DFT results

With r²SCAN+U shifted to the HSE06 gap, we obtain for Na2CrCl2F2 (P-1) a direct-transition absorption onset at α = 1 × 10⁴ cm⁻¹ of 3.91 eV, a theoretical absorption threshold measured from the band-gap energy of 0.13 eV, a direct-transition absorption onset at α = 10 × 10⁴ cm⁻¹ of 6.74 eV, a direct-transition absorption coefficient α(589 nm) of 0.00 per μm and a maximum theoretical PV efficiency for a 0.5-micrometer-thick absorber (direct absorption only) of 0.1 %.